| crystal | symmetry | method | remark | enthalpy of mixing ΔH_mix from the Pm-3m end members Sc₃ZnO and Sc₃ZnC [meV/atom] |
|---|---|---|---|---|
| Sc₆Zn₂CO | Fm-3m, cubic | DFT (PBEsol) | doubtful: the cell and its end members may not have kept one structure | -32.82 |